First-principles data

crystal; symmetry; method; remark; net magnetic moment μ [μ_B/atom]
La2MnFeSi2; P-4m2; r2SCAN; the magnetic order is undecided; 0.2